Crystal; Symmetry; System; Functional; Remark; Result; measured
AlGaNAs; P3m1; -; revPBE; -; D(E) averaged from about 0.2 eV below to about 0.2 eV above E_F 0.135 states/eV per atom; -
TiZrHfN3; Imm2; -2% (001) biaxial strain; GGA-PBE; -; "distance from zirconium to the furthest atom in its first coordination sphere 2.311 Å; out-of-plane strain normal to (001) 1.512 %"; -
FeCuSeTe; R3m; -; WC; doubtful: it includes the strain energy of another functional's geometry; formation energy 0.04 eV/atom; -
GaIn2As3; P6_3mc; +1% (0001) biaxial strain; GGA-PBE; -; average volume per atom 28.1 Å³ per atom; -
PtPdNi2Si4; Pm; -2% biaxial strain in the (001) plane; MACE-MPA-0 (machine-learned potential); -; average volume per atom 13.4 Å³ per atom; -
Ge3Si3N8; P-6; -1.5% biaxial strain in the (0001) plane; GGA-PBEsol; doubtful; "harmonic average of the effective mass of holes over crystal directions 1.379 m_e; E_strain 8.178 meV per atom"; -
4H diamond (C); P63/mmc; -; non-SCC DFTB (tight binding); -; total energy with respect to the diamond structure 12.71 meV per atom; -
NiPtGeSi; P2_1/m; -; GGA-PBEsol; -; D(E) averaged from about 0.2 eV below to about 0.2 eV above E_F 0.355 states/eV per atom; -
Hf2TeSeS2; -; 2D sheet, biaxial in-plane strain ε = +1.5%; r²SCAN; -; calculated smallest valence-to-conduction band gap at the same k-point 1.201 eV; -
Ga8Te3Se2S3; P4mm; -; GGA-PBE; -; formation energy -0.09 eV/atom; -
Ni2PCl; P-4m2; -; SevenNet-0 (machine-learned potential); doubtful: it relaxed to a cell whose proportions differ from the given one's by over 8%; lowest optical phonon frequency at Γ (imaginary shown as negative) 111.4 cm⁻¹; -
Fe2Y2O3S3; P-4m2; -; GGA-PBEsol; -; formation energy -1.59 eV/atom; -
rock salt silicon carbide; Fm-3m; -; GFN1-xTB (tight binding); -; calculated band gap E_g 3.29 eV; SiC (6H, P63mc): band gap = 3.02 eV (298 K)
ZnNiLa2Sb4; P-4m2; -2.4% (110) biaxial strain; GGA-PBEsol; -; "D(E) averaged from about 0.2 eV below to about 0.2 eV above E_F 0.316 states/eV per atom; average in-plane stress (tensile positive) -3.635 GPa"; -
CrMnB7C; Pm; -; DFT-LDA; -; net spin moment 0.04 μB per atom; -
NiPt2Co; Pmmm; -3% (001) biaxial strain; GGA-PBEsol; -; net spin moment 0.80 μB per atom; -
indium phosphide; -; +1.2% (001) biaxial strain; DFT-LDA; doubtful: the gap is so narrow that the bands may be inverted; conduction-band effective mass 0.03 m_e; unstrained InP (F-43m): electron mass = 0.08 m_e (300 K)
Mo2TiCrN4; P2/m; -; r²SCAN; -; average volume per atom 9.6 Å³ per atom; -
antimony pentaselenide; Fdd2; -; GGA-PBEsol; -; average volume per atom 29.8 Å³ per atom; -
Co8Ta3Nb; P3m1; -; MACE-MPA-0 (machine-learned potential); -; bulk modulus B 219 GPa; -
Al2SeS; P-6m2; -; PBE+D3(BJ); -; "elastic modulus C13 10.26 GPa; elastic modulus C33 36.25 GPa; elastic modulus C44 9.17 GPa"; -
PbGe2SiO8; C2; -0.5% uniaxial strain along [100]; GGA-PBE; -; "distance from silicon to the furthest atom in its first coordination sphere 1.649 Å; average transverse strain 0.091 %"; -
Al3InAs4; P-43m; +2.25% strain along [001], no Poisson relaxation; GFN1-xTB (tight binding); -; "E_strain 2.896 meV per atom; longitudinal stress in uniaxial tension (+) or compression (−) 1.788 GPa"; -
cubic perovskite CaSnO3; Pm-3m; -; GGA-PBE; -; formation energy -2.04 eV/atom; -
TiY3O6; P-62m; +2% (0001) biaxial strain; r²SCAN; doubtful; E_strain 6.037 meV per atom; -
Ga3Lu; Pm-3m; -; r²SCAN; without LO-TO splitting; top zone-centre optical mode 186 cm⁻¹; -
Na2LiGa3S3Se3; P31c; -; GGA-PBE; -; "ρ 4.103 g/cc; average nearest-neighbor distance ⟨d_NN⟩ 2.613 Å; lattice parameter a 6.434 Å; unit cell dimension c 13.44 Å"; -
BiVCl; P3m1; -; rev-vdW-DF2; doubtful; "D(E) averaged from about 0.2 eV below to about 0.2 eV above E_F 0.565 states/eV per atom; spin polarization around the Fermi energy 0.54 %"; -
Cu3Rh; Cmme; 4 GPa; BLYP; -; D(E) averaged from about 0.2 eV below to about 0.2 eV above E_F 0.745 states/eV per atom; -
Ge2Bi2Te5; Cm; -2.4% biaxial strain in the (001) plane, other dimensions held; PET-OMat-S (machine-learned potential); -; "E_strain 10.16 meV per atom; average in-plane stress (tensile positive) -2.082 GPa"; -
In2PSb; P4/mmm; -; revPBE; -; "D(E) averaged from about 0.2 eV below to about 0.2 eV above E_F 0.574 states/eV per atom; average electron speed at the Fermi level 7.313 10⁵ m/s"; -
Ti3Mo3C4Si2; P-3m1; -; SevenNet-l3i5 (machine-learned potential); -; formation energy -0.53 eV/atom; -